{"compound": "Fm-3m Al(100) on Cmcm CrB(010), fit 3", "method": "r²SCAN+rVV10", "work of separation [J/m²]": 4.59, "shortest distance across [Å]": 2.26, "contact potential [eV]": -0.00660}
{"compound": "orthorhombic indium monosulfide (101) with an α-Tl(0001) overlayer", "method": "r²SCAN+rVV10", "remark": "this method failed a lab check: work of separation", "work of separation [J/m²]": 0.632}
{"compound": "rhombohedral bismuth telluride (0001) with a tetragonal Cr5B3(001) overlayer", "method": "r²SCAN+rVV10", "remark": "this method failed a lab check: work of separation", "work of separation [J/m²]": 2.71}
{"compound": "tetragonal TaRu(110) with a hexagonal tungsten mononitride (0001) overlayer, lattice match 3", "method": "r²SCAN+rVV10", "work of separation [J/m²]": 6.27, "shortest distance across [Å]": 2.45, "contact potential [eV]": 0.515}